Calculated properties

According to PBEsol ΔSCF on r²SCAN geometries, Sc on Si's site next to interstitial F in 4H-SiC (P63mc) (4H polytype, charge 0, on the C site with 4 Si at 1.89 Å and the Si site with 4 C at 1.88 to 1.89 Å, atom: Sc with 1 F at 1.87 Å, 4 C at 2.08 to 2.20 Å and 3 Si at 2.58 to 2.59 Å, part of the defect) (remark: such values missed their lab check, which had only other elements) has a Sc 2p BE shift referenced to the scandium-on-silicon defect with charge -1 of 0.03 eV.

At the HSE06 ΔSCF on r²SCAN geometries level, the Sc-H pair (Sc_Al–H_i) in AlN (charge +1, atom: Sc with 4 N at 2.03 to 2.13 Å, part of the defect) (remark: such values missed their lab check, which had only other elements) shows a Sc 2p BE shift referenced to the scandium-on-aluminum defect with charge 0 of 1.15 eV.